formula	space group	system	functional	remark	γ_surf [J/m2]
tetragonal NbNi15Sb4	P4/mmm, No. 123	(105) face	r2SCAN meta-GGA	-	1.8
tetragonal C8KO8Y	P4/mcc, No. 124	(100) face	r2SCAN meta-GGA	may be polar	0.5
orthorhombic I2SeTl4	Cmce, No. 64	(010) face	r2SCAN+rVV10	-	0.1
cubic ordered Cd0.25Zn0.75S	P-43m, No. 215	(331) face	r2SCAN meta-GGA	may be polar	0.7
tetragonal CaGe2Ni2	I4/mmm, No. 139	(001) face, no spin	r2SCAN meta-GGA	-	1.2
Cu3AsSe4	Pmn21	(210) surface	r2SCAN meta-GGA	-	0.2
cubic Be3Fe	Pm-3m, No. 221	(111) face	r2SCAN meta-GGA	-	2.6
monoclinic Al2P4Sr3	C2/c, No. 15	(101) face	r2SCAN meta-GGA	-	0.6
B4 MgSe	-	(10-10) face	r2SCAN meta-GGA	-	0.5
LiBi2Cl7	P-1	(101) surface	r2SCAN+rVV10	-	0.2
monoclinic BiHgSb	C2/m, No. 12	(001) face	r2SCAN+rVV10	perhaps lowered by a distortion	0.5
tetragonal Al3LaPd	I4mm, No. 107	(103) face	r2SCAN meta-GGA	-	1.3